First-principles data

LaCo4B4 (P42/n), no spin / r²SCAN / density: 7.33 g/cm³ / cohesive energy: 5.65 eV/atom / states at Fermi level: 0.388 per eV per atom
V₂LiSiO₆ (C2) / r2SCAN+U / volume: 10.2 Å³ per atom